Computed values

Calculations on BaO₆SnTiZr [P4mm, No. 99] (-1.5% biaxial strain in the (001) plane) with DFT (PBEsol) yield a directionally averaged hole effective mass (harmonic mean) of 0.645 m_0, a strain-induced change in total energy of 2.705 meV/atom and a mean in-plane stress σ_∥ (positive = tensile) of -2.137 GPa. With DFT (r2SCAN), we obtain for TaCu5 [P-62m] an average volume per atom of 13 Å^3/atom.